crystal & symmetry & system & method & remark & result \\
\hline
Al$_4$In$_4$P$_4$Sb$_3$As & R3m & ε$_{biax}$ = +1% in the (0001) plane & PET-MAD-S 1.6 (machine-learned potential) & without LO-TO splitting & maximum zone-center phonon frequency (no LO-TO splitting) 411 cm-1 \\
ZnGeN2 & P-6m2 & - & PBE+D3 & doubtful: it includes the strain energy of another functional's geometry & ΔH$_f$ 0.66 eV atom⁻¹ \\